Simulation summary

Calculations on ReBe22 intermetallic (Fd-3m) with r²SCAN yield an imaginary dielectric function ε2 (interband only) at 0.5 eV of 60, an imaginary dielectric function ε2 (interband only) at 0.75 eV of 34, an imaginary dielectric function ε2 (interband only) at 1 eV of 28, an imaginary dielectric function ε2 (interband only) at 1.25 eV of 29, an imaginary dielectric function ε2 (interband only) at 1.5 eV of 25 and an imaginary dielectric function ε2 (interband only) at 2 eV of 20.
Calculations on ScNpO6H2 (P-1) with r²SCAN yield an energy above hull (E_hull) of 59 meV/atom, an E_coh of 5.44 eV atom⁻¹, a calculated density of 5.50 g/cc and a formation energy per atom including spin-orbit coupling of -2.460 eV atom⁻¹.
Calculations on Ca2YAu3 intermetallic (Cmmm) with r²SCAN yield a reflectance trough wavelength of 500 nm and a reflectance at the dip minimum of 27 %.
Calculations on C4H6ClN3O4 (P21/c) with r2SCAN+rVV10 yield an energy above hull (E_hull) of 604 meV/atom, an E_coh of 4.17 eV atom⁻¹ and a calculated density of 1.87 g/cc.
Calculations on YTlP2Se6 (P21) with r2SCAN+rVV10 yield an enthalpy of formation of -0.76 eV atom⁻¹.
With r²SCAN, we obtain for zirconium tantalum gallium carbide (ZrTaGaC) (P-6m2) a rigidity modulus of 106 GPa, a Young's modulus of 264 GPa, a Poisson ratio of 0.25, a calculated density of 9.55 g/cc, a bulk modulus of 173 GPa and a universal anisotropy factor AU of 0.13.
With r2SCAN+rVV10, we obtain for cesium zinc plutonium chloride (CsZnPuCl6) (P312) a spontaneous magnetization of 0.19 T.
Calculations on calcium zirconium sulfide (CaZr4S8) (R-3m) with r²SCAN yield a distance between the nearest zirconium and sulfur atoms of 2.57 Å and a distance between the nearest calcium and sulfur atoms of 2.80 Å.
Calculations on Ag3SnCl8 (C222) with r2SCAN+rVV10 yield a calculated band-gap energy of 0.00 eV.
With r2SCAN+rVV10, we obtain for bismuth tin telluride (BiSn3Te6) (P21/m) a mean Bi Bader volume of 26.8 Å^3, a mean Sn Bader volume of 23.3 Å^3 and a mean Te Bader volume of 40.7 Å^3.
Calculations on calcium lanthanum palladium silicide (CaLaPd4Si4) (P4/mmm) with r²SCAN yield a Ca 3d partial density of states at the Fermi level per eV per Ca atom of 0.48, a La 5d partial density of states at the Fermi level per eV per La atom of 0.76, a La 4f partial density of states at the Fermi level per eV per La atom of 0.080, a Pd 4d partial density of states at the Fermi level per eV per Pd atom of 0.34 and a Si 3p partial density of states at the Fermi level per eV per Si atom of 0.45.
Calculations on HfNiAuAl intermetallic (P-3m1) with r²SCAN yield a real permittivity ε′ at 633 nm of 7.5 and an optical dielectric constant (imaginary part, 633 nm) of 15.